Calculated properties

GaAlNAs (P2221) | TM | electronic DOS in a window of about ±0.2 eV centered on the Fermi energy: 0.169 states/eV per atom
PdAu7 (Fm-3m), neutral Pd interstitial, 32-atom cell | HSE06 | electronic DOS in a window of about ±0.4 eV centered on the Fermi energy: 0.232 states/eV per atom
BaSn₂Te₃ (C2/m) | r2SCAN | length of lattice vector a: 8.079 Å | b-axis length: 4.665 Å | unit-cell parameter c: 11.55 Å | theoretical density: 5.779 g/cm^3 | mean distance to the closest neighbouring atom: 3.274 Å | mean Sn–neighbor distance (6 nearest neighbors): 3.237 Å
MnBiS₂Cl (Pnma) | LDA (remark: not the ground state) | calculated energy band gap: 0.68 eV
ZrRhAg₂ (I4/mmm) | SG4 (remark: without LO-TO splitting) | ω_max(Γ): 203 cm^-1
Mg₂ZrSc₅Ru₄ (I4/mmm) | PET-MAD-S 1.6 (machine-learned potential) | enthalpy of formation: -0.53 eV/atom
Ta₄Pt₅Ge₅ (P1), tin substitutional on germanium (SnGe) (9-fold site), on 1 of 10 sublattice sites | vdW-DF3-opt2 (remark: doubtful: it includes the strain energy of another functional's geometry) | substitutional energy: 0.08 eV
Sr₂GeAsSb (P1̄), (0 1 0)-oriented surface, film thickness 14.0 Å | rMS-RPBEl (remark: doubtful: it includes the strain energy of another functional's geometry) | surface energy: 0.17 J m⁻²
TiMoN (P4/nmm) | PET-MAD-S 1.6 (machine-learned potential) | incompressibility: 238 GPa
K₅H₃F₂ (C2/m), (0 1 0)-oriented surface, film thickness 3.8 Å | SevenNet-l3i5 (machine-learned potential) | surface energy: 0.31 J m⁻²
AgTl3Te2 (P21/c), (100) surface, 9.9 Å film | HSE06 | calculated direct band gap: 1.305 eV
CdSbP (C2), bismuth substitutional on antimony (BiSb), on 1 of 8 sublattice sites | r2SCAN | length of lattice vector a: 4.780 Å | b-axis length: 11.62 Å | unit-cell parameter c: 6.263 Å | ⟨d⟩ from the doped site to its 4 NNs: 2.894 Å | relative change in mean atomic volume: 0.488 %
monoclinic indium orthovanadate (C2/m), hafnium substitutional on indium (Hf_{In}) (site 2 of 2), on 1 of 4 sublattice sites | PBEsol | M_tot per cell: 1 μB | largest atomic spin magnetic moment: 0.242 μB
hexagonal diamond elemental silicon, (101̄1)-oriented surface, H-capped slab of thickness 4.4 Å | GLLB-SC | calculated direct band gap: 3.045 eV; vs observed: bulk Si (Fd-3m): smallest direct gap = 3.4 eV (298 K, at Γ)
D019 Fe3Ge (P63/mmc), Pd substituting for Ge, 1 in 6 | PBEsol | electronic DOS in a window of about ±0.4 eV centered on the Fermi energy: 0.899 states/eV per atom | spin polarization ratio near the Fermi energy: -7.51 % | M_tot per cell: 38.13 μB | largest atomic spin magnetic moment: 2.144 μB
HfTi5N6 (P4/mmm), C substituting for N (site 3 of 4), 1 in 24 | PBEsol | electronic DOS in a window of about ±0.4 eV centered on the Fermi energy: 0.390 states/eV per atom
W₂MoVO₈ (Cmmm) | PBEsol (remark: doubtful) | electronic DOS in a window of about ±0.4 eV centered on the Fermi energy: 0.431 states/eV per atom | spin polarization ratio near the Fermi energy: 0.35 % | Hill-averaged shear modulus GH: 125.6 GPa | modulus of elasticity (Hill average): 325.7 GPa | largest atomic spin magnetic moment: 0.842 μB | ν_VRH: 0.296
La₂PtCuGe₄ (Amm2), (0 1 0)-oriented surface, film thickness 6.5 Å | r2SCAN | workfunction: 3.91 eV
CdBiS₂Cl (C2/m), neutral bismuth vacancy (VBi), 30 atoms per supercell | r2SCAN+D3(BJ) | calculated largest gap near EF: 1.571 eV | calculated energy gap between occupied and unoccupied states: 0.000 eV
Cr5B2P (Fmmm), Mo substituting for Cr (9-fold site), 1 in 20 | MS-PBEl (remark: doubtful: it includes the strain energy of another functional's geometry) | substitutional energy: 0.03 eV
Cs₂TeCl₄Br₂ (I4/mmm), (1 0 0)-oriented surface, film thickness 15.1 Å | HSEsol | calculated energy band gap: 3.18 eV
Sr₂Mg₄Sn₃Bi (P4̄m2), neutral antisite magnesium on the tin sublattice (MgSn) (5-fold site), 30 atoms per supercell | r2SCAN | average displacement of first-nearest-neighbor atoms away from the defect site: 0.041 Å | largest displacement of a host atom: 0.083 Å
SrAgGe3 (I4mm) | r2SCAN+D3(BJ) (remark: doubtful: it includes the strain energy of another functional's geometry) | enthalpy of formation: -0.29 eV/atom
B₆P (boron subphosphide) (R3̄m) | PBEsol | average ε∞: 7.626 | long-wavelength index of refraction (isotropic average): 2.762 | birefringence Δn (ne − no): 0.001; vs observed: refractive index = 2.8 (at 589 nm, in the basal plane, 300 K)
Zr3Fe2Au (P4/mmm) | MACE-MPA-0 (machine-learned potential) | V/N: 17.5 Å^3/atom
Li₃LaNb₄O₁₂ (Im3̄), bismuth substitutional on niobium (BiNb), on 1 of 8 sublattice sites | HSE06 | substitutional energy: 4.78 eV
MnCo₂Ru₃ (Amm2) | SevenNet-l3i5 (machine-learned potential) | Hill-averaged shear modulus GH: 81.00 GPa | modulus of elasticity (Hill average): 208.1 GPa | maximum zone-centre phonon frequency ω_max of the modelled cell: 298.1 cm^-1 | mixing energy relative to MnRu₅ and MnCo₅ in the Amm2 structure: 69.91 meV/atom | ν_VRH: 0.284 | polycrystalline longitudinal sound velocity: 5.070 km/s
YNi₂Zn (Pmma), (0 0 1)-oriented surface, film thickness 6.5 Å | HSE06 (remark: doubtful: it includes the strain energy of another functional's geometry) | surface energy: 0.93 J m⁻²
Cd₄ZnTe₅ (Cm), (0 1 0)-oriented surface, film thickness 9.0 Å | rev-vdW-DF2 (remark: doubtful: it includes the strain energy of another functional's geometry) | surface energy: 0.32 J m⁻²
SrNi₂Ge (P6₃/mmc), silver substitutional on nickel (AgNi), on 1 of 16 sublattice sites | r2SCAN | electronic DOS in a window of about ±0.4 eV centered on the Fermi energy: 0.564 states/eV per atom
InGa2AlAs4 (Pm), Si substituting for Al, 1 in 4 | mBJ | calculated largest gap near EF: 1.002 eV | calculated energy gap between occupied and unoccupied states: 0.000 eV
Pd₄Cu₅ (I4/mmm) | SOGGA | enthalpy of formation: -0.07 eV/atom